First-principles data

When the (021) surface of ZrSi2 (space group Cmcm) is calculated with PET-MAD, the MLIP molecular adsorption energy of N2 (MLIP-relaxed structures) is -0.14 eV.
We ran PET-MAD on the (10-10) surface of Li4CaZn (space group P-6m2) and found that its MLIP molecular adsorption energy of N2 (MLIP-relaxed structures) is -2.19 eV.